Q: What does r²SCAN give for Nb2Cr3Ir [#194]?
A: The largest sphere-integrated spin magnetic moment is 1.69 μ_B.

Q: What does r²SCAN give for CoCuSn4 [C2/c]?
A: The largest sphere-integrated spin magnetic moment is 0.62 μ_B.

Task: estimate the r²SCAN result for LaTiGe [P4/nmm].
Answer: largest sphere-integrated spin magnetic moment 0.89 μ_B

Task: estimate the r²SCAN result for Cr4RuIr3 [I4/mmm].
Answer: largest sphere-integrated spin magnetic moment 2.63 μ_B and min E(other magnetic orders) − min E(altermagnetic orders) -39 meV per magnetic atom

Task: estimate the r²SCAN result for La3Sc2Zn3 [#71].
Answer: largest sphere-integrated spin magnetic moment 0.16 μ_B

Task: estimate the r²SCAN result for Mn2RuN [#160].
Answer: largest sphere-integrated spin magnetic moment 3.07 μ_B

Q: What does r²SCAN give for Sr3Ni2Rh7 [#166]?
A: The largest sphere-integrated spin magnetic moment is 0.62 μ_B.

Q: What does r²SCAN give for La2YCo [#62]?
A: The largest sphere-integrated spin magnetic moment is 0.77 μ_B, the average spin splitting in the highest 1 eV of occupied states is 0.036 eV, the average spin splitting within 1 eV above the conduction band minimum is 0.035 eV, the largest transport spin polarization is 21 % and the min E(other magnetic orders) − min E(altermagnetic orders) is 2.5 meV per magnetic atom.